Q: What does r2SCAN give for intermetallic Y$_5$InSn$_2$ (space group I4/mcm, #140)?
A: The single-crystal elastic constant C11 is 117 GPa, the single-crystal elastic constant C12 is 16.3 GPa, the single-crystal elastic constant C13 is 43.5 GPa, the single-crystal elastic constant C33 is 77.0 GPa, the single-crystal elastic constant C44 is 48.8 GPa and the single-crystal elastic constant C66 is 36.3 GPa.

Q: What does r2SCAN give for Cu3NiCr8S16 (space group R3m)?
A: The single-crystal elastic constant C11 is 145 GPa, the single-crystal elastic constant C12 is 70.7 GPa, the single-crystal elastic constant C13 is 65.4 GPa, the single-crystal elastic constant C33 is 152 GPa, the single-crystal elastic constant C44 is 34.3 GPa and the single-crystal elastic constant C14 is -6.0 GPa.

Task: estimate the r2SCAN result for intermetallic YPd$_2$Sn (space group P6$_3$/mmc, #194).
Answer: single-crystal elastic constant C11 196 GPa, single-crystal elastic constant C12 94.1 GPa, single-crystal elastic constant C13 77.3 GPa, single-crystal elastic constant C33 158 GPa and single-crystal elastic constant C44 40.6 GPa

Q: What does r2SCAN+rVV10 give for caesium hexachloroantimonate (CsSbCl$_6$) (space group C2/c, #15)?
A: The single-crystal elastic constant C44 is 7.2 GPa, the single-crystal elastic constant C55 is 8.5 GPa, the single-crystal elastic constant C66 is 7.1 GPa, the single-crystal elastic constant C15 is -2.6 GPa, the single-crystal elastic constant C25 is 2.9 GPa and the single-crystal elastic constant C35 is 1.6 GPa.